Computed values

| crystal | system | method | remark | segregation energy at the most favorable segregation site, referenced to the lowest-energy bulk Mo site (negative means segregation is favorable) [eV] |
|---|---|---|---|---|
| Σ17 (530)[001] symmetric tilt boundary in bcc molybdenum containing sulfur impurities | 1.15 solutes per nm² of boundary | DFT-r2SCAN | this method missed its lab check | -2.52 |